First-principles data

Mn15AlO24 in R-3; r²SCAN+U; calculated bandgap energy 0.27 eV